titanium platinum nickel silicide (Ti3Pt2NiSi3) (space group No. 44), (100) slab, thickness t = 8.1 Å by HSE06 -> electron affinity (EA) 3.99 eV
RbMoTeO6 (space group No. 149), (11-20) slab, thickness t = 10.7 Å by LDA -> electron affinity (EA) 4.86 eV